Computed values

crystal; theory; remark; E_TS − E_IS, with the adsorbed reactant as initial state [eV]
decomposition of surface-bound MoO(CH2CHCH2) to surface-bound Mo(CH2CHCH2) and oxygen adatom on Mo(321); optB88-vdW//rev-vdW-DF2; the same calculation in rev-vdW-DF2 missed its lab check; 0.50
Ru(C2H5)(CO)2* → Ru(CO)2* + C2H5* on Ru(0001); optB88-vdW//rev-vdW-DF2; the same calculation in rev-vdW-DF2 missed its lab check; 0.85